DFT results

HSE06 gives Y<sub>4</sub>Ru<sub>4</sub>Ga [No. 12] (same cell size and shape as Y<sub>4</sub>Co<sub>4</sub>Ga) (remark: doubtful: it relaxed to a cell whose proportions differ from the given one's by over 8%) a density of states within about 0.2 eV of the Fermi level of 0.563 states/eV per atom.
PET-OMat-S (machine-learned potential) predicts that V<sub>9</sub>Cr<sub>4</sub> [No. 166] has a shear modulus (Hill average) of 48.78 GPa, a Young's modulus (Hill average) of 134.0 GPa, an elastic constant C11 of 255.9 GPa, an elastic constant C12 of 131.1 GPa, an elastic constant C13 of 147.3 GPa and an elastic constant C33 of 224.8 GPa.
WC gives RuFe2ZnC [P4/mmm] (+1.2% uniaxial strain along [001]) a density of states within about 0.2 eV of the Fermi level of 0.623 states/eV per atom, a spin polarisation near the Fermi level of -58.32 %, a largest spin moment on one atom of 1.760 μB, an energy relative to the unstrained cell of 2.128 meV/atom and a uniaxial stress, positive in tension of 5.416 GPa.
SevenNet-l3i5 (machine-learned potential) predicts that Au<sub>2</sub>AgSn<sub>6</sub> [No. 12] has an energy of formation of 0.0 eV/atom.
PBEsol predicts that V7Cu [I4/mmm] has a bulk modulus of 195 GPa.
vdW-DF-cx gives Li2Sn3PbTe6 [C2/m] (on the lattice of Li2Sn3GeTe6) a density of states within about 0.4 eV of the Fermi level of 0.348 states/eV per atom.
mBEEF gives MgHf<sub>3</sub>N<sub>4</sub> [No. 139] (uniaxially strained by +0.75% along [001]) a density of states within about 0.2 eV of the Fermi level of 0.191 states/eV per atom, an energy relative to the unstrained cell of 0.995 meV/atom and a uniaxial stress, positive in tension of 3.490 GPa.
vdW-DF3-opt2 gives BaCuSO [No. 47] (uniaxially strained by -1.5% along [001]) a volume of 20 Å³/atom.
LAK gives CdZn3O4 [Cm] (remark: doubtful: it includes the strain energy of another functional's geometry) an energy of formation of -1.6 eV/atom.
MACE-MPA-0 (machine-learned potential) predicts that ScBi<sub>3</sub>Fe<sub>2</sub>O<sub>9</sub> [No. 12] has a volume of 14 Å³/atom.
r2SCAN gives SrNi<sub>3</sub>O<sub>4</sub> [No. 223] (same cell size and shape as CaNi<sub>3</sub>O<sub>4</sub>) a mean distance to the nearest neighbour of 1.966 Å and a mean distance from the Sr site to its 8 nearest neighbours of 2.342 Å.
r2SCAN predicts that In<sub>3</sub>AlP<sub>3</sub>As [No. 8] has a lattice constant a of 8.273 Å, a lattice constant b of 8.259 Å, a lattice constant c of 7.142 Å, a density of 4.493 g/cm³, a mean distance to the nearest neighbour of 2.456 Å and a β of the conventional cell of 125.2 °.